hafnium selenide (HfSe2) [#29] was studied in DFT (r2SCAN), where its electron band mass equals 1.05 m_e. Within DFT (PBEsol), chalcopyrite GaAgTe2 ((001) in-plane biaxial strain of +0.5%) (remark: doubtful: the gap is so narrow that the bands may be inverted) is found to have an electron band mass of 0.04 m_e. Within HSE06+D3(BJ), C8H12O4 [P-1] (at 2 GPa) is found to have an electron band mass of 3.95 m_e. Within DFT (r2SCAN), tetragonal TiCaO3 [#140] (remark: doubtful) is found to have an electron band mass of 0.88 m_e. Within DFT (r2SCAN), bismuth lead niobium oxide (BiPb2NbO6) [#38] is found to have an electron band mass of 0.58 m_e. Within DFT (r2SCAN), Zn2SnGeN4 [Pmn21] (+2.25% biaxial strain in the (010) plane, other dimensions held) is found to have an electron band mass of 0.11 m_e. aluminum bismuth oxide (AlBiO3) [#12] (+2% equibiaxial strain in (001), other strain components zero) was studied in DFT (PBEsol), where its electron band mass equals 0.76 m_e. HgAg2SiS4 [#31] was studied in SCAN, where its electron band mass equals 0.19 m_e. Within DFT (PBEsol), barium strontium zirconium oxide (BaSrZr2O6) [#44] (-1% [100] uniaxial strain) is found to have an electron band mass of 0.64 m_e. Within DFT (r2SCAN), RuIn3 [P42/mnm] is found to have an electron band mass of 0.75 m_e. Within hybrid DFT (HSE06), MgGaSiN3 [Cc] (+1% biaxial strain in the (001) plane) is found to have an electron band mass of 0.31 m_e. Within GLLB-SC, In2Ga4TeS3Se2 [Cm] (+4.5% shear strain between [010] and [001]) is found to have an electron band mass of 0.30 m_e. Within rVV10, C48H20Cl4 [#2] is found to have an electron band mass of 6.16 m_e. lead molybdenum oxide (Pb3MoO6) [#12] was studied in DFT (LDA), where its electron band mass equals 0.63 m_e. Within HLE16, CuPS3 [#136] (remark: doubtful) is found to have an electron band mass of 3.99 m_e. Ga4BP5 [#160] (at 3 gigapascals) was studied in hybrid DFT (HSE06), where its electron band mass equals 0.26 m_e. double perovskite NbAlSr2O6 (+1.2% [111] uniaxial strain) was studied in hybrid DFT (HSE06) (remark: doubtful: the result may have an error that comes from the set-up or the analysis), where its electron band mass equals 0.88 m_e. Within DFT (LDA), rubidium telluride (RbTe) [#55] (+1.6% [100] uniaxial strain) (remark: doubtful) is found to have an electron band mass of 0.91 m_e. IBr3 [P-1] (on the lattice of ICl3) was studied in vdW-DF-cx (remark: doubtful), where its electron band mass equals 0.34 m_e. Within PBEsol+D3(BJ), Na3SbO4 [#217] is found to have an electron band mass of 0.38 m_e. Within DFT (PBEsol), GaAgKBO4 [#82] is found to have an electron band mass of 0.35 m_e. Bi2Te3O10 [#15] was studied in DFT (r2SCAN), where its electron band mass equals 2.47 m_e. Within DFT (r2SCAN), sodium lead bromide (Na2PbBr4) [#12] is found to have an electron band mass of 2.74 m_e. Within DFT (PBEsol), Cs2GeBr3Cl2I [#8] is found to have an electron band mass of 0.33 m_e. AlGeP [#156] was studied in DFT (r2SCAN), where its electron band mass equals 0.35 m_e. ordered SrS0.2Se0.8 [#71] was studied in DFT (PBEsol) (remark: doubtful), where its electron band mass equals 0.38 m_e. Within r2SCAN+D3(BJ), CH6N4O4 [#14] (at 2 gigapascals) (remark: doubtful) is found to have an electron band mass of 4.54 m_e. Within DFT (r2SCAN), RbFr3BrCl3 [#38] is found to have an electron band mass of 0.38 m_e. C22H14N2 [#14] (at 1 gigapascals) was studied in non-SCC DFTB+LJ (tight binding) (remark: doubtful), where its electron band mass equals 8.24 m_e. Hf2ZrNi4As4 [I-42m] was studied in hybrid DFT (HSE06) (remark: doubtful), where its electron band mass equals 0.46 m_e. Within DFT (r2SCAN), bronze-phase TiO2 is found to have an electron band mass of 2.11 m_e. When TiO2 (anatase, I41/amd) is measured, the electron mass is 1 m_e (smallest effective mass, slightly oxygen-deficient). Within WC, HgCsN3O6 [#146] ((0001) in-plane biaxial strain of -4.5%) is found to have an electron band mass of 0.46 m_e.